- B$_2$FeNi (I-4m2, #119), substitutional Cu on the Ni site (Cu$_{\mathrm{Ni}}$), 10% Cu substitution: DFT (LDA) density of states within about 0.4 eV of the Fermi level 0.569 states/eV per atom, spin polarisation near the Fermi level -37.49 %, net spin moment of the cell 7.363 μB, largest spin moment on one atom 0.967 μB
- hexagonal ditantalum nitride (P-31m, #162): DFT (LDA) density of states within about 0.4 eV of the Fermi level 0.359 states/eV per atom
- CuRh$_2$Se$_4$ (Fd-3m, #227), substitutional As on the Se site (As$_{\mathrm{Se}}$), 12.5% As substitution: DFT (PBEsol) density of states within about 0.4 eV of the Fermi level 0.349 states/eV per atom
- η2-AlCu, substitutional Ag on the Cu site (Ag$_{\mathrm{Cu}}$) (site 3 of 3), substitution level 1/15: DFT (r2SCAN) density of states within about 0.4 eV of the Fermi level 0.178 states/eV per atom